DFT results

OH-terminated m-HfO2(-111) (terminal OH: 2.3 nm⁻², bridging OH: 2.3 nm⁻²), surface Hf atom (bonded to 6 O, and to Br of the adsorbate; 1.5 Å below the adsorbate-free surface's top heavy atom; one of 2 alike) beside intact adsorbed SiBr4, θ = 0.76 nm⁻² by r2SCAN on r2SCAN+rVV10 geometries (remark: partly dissociated, with a bond stretched by over 18%; at best metastable, as a reacted form is lower) → ground-state q_Bader(Hf) 2.65 e, Q_Bader of Hf (final state, incl. core-hole charge) 2.76 e